Ga2ScYN4 in R-3m, No. 166 was studied in DFT (PBEsol) (remark: without LO-TO splitting), where its highest Γ-point phonon frequency equals 627 1/cm. Within GFN1-xTB (tight binding), Ga2PAs in P-4m2, No. 115 (with the lattice vectors of In2PAs) (remark: without LO-TO splitting) is found to have a highest Γ-point phonon frequency of 229 1/cm.